orthorhombic ReSn4 (Fmmm), in the unit cell of MnSn4 by HSE12s → density of states within about 0.4 eV of the Fermi level 0.322 states/eV per atom
hexagonal Hf2N2Se (P63/mmc) by HSE06 hybrid DFT → mean electron mass 0.40 electron masses
AgRhSe2 (R-3m) by rSCAN → reflectance at 589 nm 50.62 %, refractive index at 589 nm 3.553, extinction coefficient at 589 nm 2.838, refractive index at 193 nm 1.597, extinction coefficient at 193 nm 1.521
hexagonal N (P63/mmc), +4.5% [11-20] uniaxial strain by DFT-LDA → lowest optical phonon at the zone centre (negative if imaginary) -68.97 cm⁻¹
tetragonal SrPbCl4 (P4/mmm) by r2SCAN meta-GGA → lowest optical phonon at the zone centre (negative if imaginary) 41.03 cm⁻¹, mean electronic relative permittivity 3.484, long-wavelength refractive index (mean over directions) 1.867
rhombohedral NaLiSn2Br6 (R3) by DFT (PBEsol) → volume 30 Å³ per atom
trigonal MoReS3Te (P3m1) by rVV10 → density of states within about 0.2 eV of the Fermi level 0.411 states/eV per atom, shear modulus (Hill average) 30.00 GPa, Young's modulus (Hill average) 75.70 GPa, elastic constant C11 165.1 GPa, elastic constant C12 34.33 GPa, elastic constant C13 20.70 GPa
monoclinic LuO2 (C2/m) by HSE06 hybrid DFT → theoretical smallest direct gap 5.958 eV
tetragonal LaAg4 (I4/mmm) by DFT (PBEsol) → energy of formation -0.2 eV per atom
monoclinic Zn2Hg2Se2STe (Pm) by DFT-LDA → highest zone-centre vibration of the computed cell 265.2 cm⁻¹
SnSi7 (P-4m2), +1% biaxial strain in the (001) plane, other dimensions held by PET-MAD-S 1.6 (machine-learned potential) → energy relative to the unstrained cell 2.420 meV/atom, mean in-plane stress, positive in tension 1.744 GPa
tetragonal TiNi2Si2 (I4/mmm), external pressure of 10 GPa by DFT (PBEsol) → density of states within about 0.2 eV of the Fermi level 0.724 states/eV per atom